Q: What does DD-r2SCAN give for the Be interstitial (Be_i) in Si (spin magnetic moments of 0 and 1 μB in charge states +2 and +1, respectively) (remark: such values missed their lab check)?
A: The ΔE_rel at q = +2, initial geometry q = +1 is 0.11 eV and the ΔE_rel at q = +1, initial geometry q = +2 is 0.04 eV.